Crystal & Space group & Case & Functional & Result \\
\hline
Ba$_3$Gd$_4$O$_9$ & R32 & (10$\bar{1}$7)-oriented surface & r2SCAN & surface energy per unit area 0.95 J m-2 \\
Sc$_2$OS & P6$_3$/mmc & (10$\bar{1}$2)-oriented surface & r²SCAN+rVV10 & surface energy per unit area 1.39 J m-2 \\
HfTa$_5$C$_5$ & C2/m & - & r2SCAN & shear modulus μ 184 GPa; elastic modulus 455 GPa \\
LiTiNbO$_5$ & I4/m & - & HSE06 & theoretical E$_{gap}$ 2.91 eV \\
RaTe & Fm-3m & - & r²SCAN+rVV10 & cell volume per atom 46.9 Å3/atom \\
CsYZnTe$_3$ & Cmcm & (010)-oriented surface & r2SCAN & valence band maximum below the vacuum level 2.92 eV \\
GeB$_2$As$_4$O$_{11}$ & C2 & - & HSE06 & cell volume per atom 25.0 Å3/atom \\
La$_2$TiO$_5$ & Pnma & - & HSE06+D3 & theoretical E$_{gap}$ 5.23 eV \\